Calculated properties

## thermal ALD of HfN on Hf/N-terminated HfN(100) from HfCpCl3, then N2H4, doses: 10 Pa for 2 s then 100 Pa for 10 s, with 5 s purges
a mean-field microkinetic model on r²SCAN+rVV10//rev-vdW-DF2 (worse than guessing on published processes) results
remark: this model missed its lab check; the model lacks some of a nitride's states, so a lack of growth may be false; growth from the precursor alone may be false; the model has no sink for the precursor's carbon, so any that stays limits growth; saturation is unsure, as dense layers rebuild the surface; no growth of HfN; that may be false, as this functional puts deposition too far uphill
net Hf GPC at 100 °C: 0.00 atoms/nm²
net N GPC at 100 °C: 0.00 atoms/nm²
net Hf GPC at 200 °C: 0.00 atoms/nm²
net N GPC at 200 °C: 0.00 atoms/nm²

## plasma-free ALD of HfSi on the Si-terminated (210) face of HfSi (axes ordered b < c < a) with sequential HfI₄, SiHCl₃ and H₂ pulses, doses: 10 Pa for 2 s then 100 Pa for 10 s then 100 Pa for 10 s, with 5 s purges
a mean-field microkinetic model on RPBE//rev-vdW-DF2 (worse than guessing on published processes) results
remark: this model missed its lab check; some by-products' volatility is assumed; no growth of HfSi; that may be false, as this functional puts deposition too far uphill; not yet steady
net Hf GPC at 100 °C: 0.00 atoms/nm²
net Si GPC at 100 °C: 0.023 atoms/nm²
net Hf GPC at 200 °C: 0.00 atoms/nm²
net Si GPC at 200 °C: 0.036 atoms/nm²